Within SevenNet-l3i5+D3(BJ) (machine-learned potential), Hg$_4$Mg$_5$ZnS$_4$Te$_6$ [Pm] is found to have a formation energy of -0.6 eV/atom. The (11$\bar{2}$0) surface plane of Ti$_4$Al$_2$CN [P$\bar{3}$m1] (4.5 Å thick film) was studied in DFT-r2SCAN, where its work function equals 3.8 eV.